{"compound": "hydroxylated (-111) surface of monoclinic HfO₂ with 2.3 terminal and 2.3 bridging OH groups per nm²", "system": "C atom (in C10H24MoN3; bonded to N and 3 C; C-N 1.49 Å, C-C 1.53 to 1.54 Å) of the adsorbed product of the step O-H* + Mo(NtBu)2(NMe2)2 → O-Mo(NtBu)2(NMe2)* + HNMe2, adsorbate coverage of 0.76 per nm²", "method": "r2SCAN ΔSCF on r2SCAN+rVV10 geometries", "remark": "its lab check passed, but had no case like this; the product may have lower forms", "C 1s binding energy (referenced to the vacuum level of the adsorbate-free surface, calibrated to one measured line) [eV]": 290.65}
{"compound": "the reaction cyclo[CH(SiH3)CHCHCHCH]* → cyclo[CH(SiH2)CHCHCHCH]* + H* on Si-terminated TiSi(210) (axes b < c < a)", "method": "harmonic transition-state theory on rev-vdW-DF2", "remark": "this method missed its lab check on barriers", "decadic logarithm of the forward rate coefficient in s⁻¹ at 200 °C": 12.2, "decadic logarithm of the forward rate coefficient in s⁻¹ at 300 °C": 12.3, "decadic logarithm of the forward rate coefficient in s⁻¹ at 400 °C": 12.5, "log10 of the reverse rate coefficient in s⁻¹ per surface site at 300 °C, for unit coverages of the reacting species": 11.6, "log10 of the reactive uptake coefficient per gas-surface collision at T = 300 °C": 0.0}
{"compound": "ligand redistribution GaF₃(g) + Al(CH₃)₂Cl(g) → GaClF₂(g) + Al(CH₃)₂F(g)", "method": "PW6B95-D3(BJ)//ωB97X-D3(BJ)", "remark": "not checked against measurements", "ΔrH(298 K) [kJ/mol]": -58.3}
{"compound": "interstitial H near Si₃N₄-covered polar faces of Al₀.₂₅Ga₀.₇₅N", "system": "5.0 Å into the amorphous Si3N4 from interface 1, the metal face, (0001), of Al0.25Ga0.75N against Si3N4, bonded to 1 N at charge +1, bonded to 1 Si at charge -1", "method": "r²SCAN", "remark": "one site in one model; shallow levels aren't counted; its depth differs with its charge", "charge state with minimum formation energy at the Al₀.₂₅Ga₀.₇₅N VBM [e]": 1, "favored charge state under n-type-limit conditions, EF = EC of Al₀.₂₅Ga₀.₇₅N [e]": -1}